crystal  symmetry  theory  ΔH_f [eV per atom]  measured
rhombohedral InSe2Sm  R-3m  r²SCAN+rVV10  -1.49  -
YThSbTe  R3m  r²SCAN  -1.31  -
BaRh4Sb12  Im-3  r²SCAN  -0.53  -
cubic AcB6  Pm-3m  r²SCAN  -0.61  -
YOs3B2  P6/mmm  GGA-PBEsol  -0.33  -
cubic HRb  Pm-3m  r²SCAN+rVV10  -0.26  HRb (Fm-3m): formation enthalpy = -12.98 kcal/mol (298 K, dissociation pressure)
PbTeO4  C2/c  HSE  -1.02  -
Hf4CN2S2  R-3m  r²SCAN  -1.74  -
RbPdH4  P4/mmm  r²SCAN+rVV10  -0.19  -
1T-Se2Ti  P-3m1  optB86b-vdW  -1.15  -
orthorhombic N2Nd2O2Ti  Cmce  r²SCAN  -2.56  -
rhombohedral Ni3Se2  -  r²SCAN  -0.29  formation enthalpy = -179.5 kJ/mol (298.15 K, direct reaction calorimetry)
Ta2O5  C2/m  r²SCAN+rVV10  -3.10  Ta2O5 (β, orthorhombic): formation enthalpy = -2047.3 kJ/mol
tetragonal AsCuSe4Zn  I-4  r²SCAN  -0.30  -
orthorhombic AgBiSSe  Pmn21  r²SCAN+D4  -0.30  -
ScMgB2N  R3m  r²SCAN  -0.90  -